Calculated properties

HSE06 gives iron on the zinc site in B4 ZnO (charge +1, spin 5/2, about C3v symmetry, nucleus: Zn with 4 O at 1.95 to 2.03 Å, 3.26 Å from the atom with the most spin, mean of 9 alike) (remark: the isotropic part lacks core polarization) a ⁶⁷Zn HFC tensor eigenvalue of least magnitude of 0.12 MHz, an intermediate-magnitude principal value of the ⁶⁷Zn hyperfine tensor of 0.33 MHz and a largest-magnitude principal value of the ⁶⁷Zn hyperfine tensor of 0.81 MHz.